DFT results

compound & symmetry & case & functional & remark & result \\
\hline
Ti5Sb3(101) slab & I4/mcm & 9.6 Å thick layer & DFT (LDA) & - & E_vac − EF 3.98 eV \\
wolframite-type scandium orthoniobate & - & Ir_Sc, substituted fraction x = 1/8 & DFT (r2SCAN) & - & lattice parameter a 4.800 Å; b 5.689 Å; length of lattice vector c 5.090 Å; mean dopant-site bond length (CN = 6) 2.055 Å; relative change in volume per atom -0.467 % \\
Fe2PtAu & P4/mmm & - & DFT (r2SCAN) & - & average DOS within approximately ±0.2 eV of the Fermi level 0.589 states/eV per atom; average Fermi velocity 4.882 10⁵ m/s; spin polarisation of the electronic states near the Fermi level -57.61 %; largest local spin magnetic moment μ_spin 3.126 Bohr magnetons \\
Al4Ga3P6As & R3m & neutral Cu_i, 56-atom supercell, referenced to the pure elements & DFT-PBEsol & - & E_f 1.58 eV \\
RhNb & P4/mmm & Mn_Nb, substituted fraction x = 1/16 & HISS & - & average DOS within approximately ±0.4 eV of the Fermi level 0.503 states/eV per atom \\
Zn3S2Se(10-10) slab & P31m & 11.5 Å thick layer & DFT (r2SCAN) & - & CBM depth below vacuum 3.41 eV \\
NbTiSb & I4mm & - & PET-MAD-S 1.6 (machine-learned potential) & - & lowest optical phonon frequency at Γ (imaginary shown as negative) 171.8 cm-1 \\
Ni6BSi2 & P31m & neutral V_Ni (12-fold site), 27-atom supercell, referenced to the pure elements & MS-B86bl & doubtful: it includes the strain energy of another functional's geometry & E_f 1.66 eV \\
HfZrAg & I4mm & (110) surface, 9.0 Å film & DFT-PBEsol & - & average DOS within approximately ±0.2 eV of the Fermi level 1.199 states/eV per atom \\
Ni4Pt2Co3(100) slab & C2/m & 11.4 Å thick layer & HISS & doubtful: the cells may be in different spin or electronic states, so their differences needn't come from the stated change & average DOS within approximately ±0.2 eV of the Fermi level 0.221 states/eV per atom; spin polarisation of the electronic states near the Fermi level -10.48 %; largest local spin magnetic moment μ_spin 2.477 Bohr magnetons \\
NiSrAs2(100) slab & Cmcm & 8.7 Å thick layer & DFT (r2SCAN) & - & E_vac − EF 3.60 eV \\
Ta2YLaO8 & C2 & - & MACE-MPA-0+D3(BJ) (machine-learned potential) & - & ΔHf -3.47 eV/atom \\